HfSe3, freestanding sheet by DFT-HSE06 -> valence band maximum below the vacuum level 5.8 eV
scheelite-type CaMoO4 (space group I41/a), (001) surface, 11.3 Å film by WC -> valence band maximum below the vacuum level 7.4 eV
BiTe2 (space group C2/m, No. 12), freestanding sheet, 2-layer slab by PBEsol+D3(BJ) -> valence band maximum below the vacuum level 4.6 eV
In4AlAsSb4 (space group Imm2), (010) surface, 9.0 Å film by DFT-PBEsol -> valence band maximum below the vacuum level 4.6 eV
(010) HgZnS2 surface (space group Pna2_1, No. 33), 4.0 Å thick layer by EV93 -> valence band maximum below the vacuum level 5.6 eV
(010) K2PdS2 surface (space group Cmc2_1, No. 36), 22.9 Å thick layer by AM05 -> valence band maximum below the vacuum level 2.9 eV
(110) Pb5SSe4 surface (space group I4/m, No. 87), 13.6 Å thick layer by DFT-HSE06 -> valence band maximum below the vacuum level 5.0 eV
CuTa2O6 (space group P-1), (100) surface, 3.6 Å film by HSEsol (remark: not the ground state) -> valence band maximum below the vacuum level 7.5 eV
BiSb3Se4Te2, freestanding sheet by DFT-PBEsol -> valence band maximum below the vacuum level 5.5 eV
(010) Pb3Zn2S2Te3 surface (space group Cm, No. 8), 8.2 Å thick layer by r²SCAN+rVV10 -> valence band maximum below the vacuum level 5.1 eV
Li2ZrO3 (space group Cmmm), (100) surface, 10.5 Å film by DFT-HSE06 -> valence band maximum below the vacuum level 6.0 eV
(110) Ga2SiSe surface (space group I-42d, No. 122), 4.0 Å thick layer by optPBE-vdW -> valence band maximum below the vacuum level 5.4 eV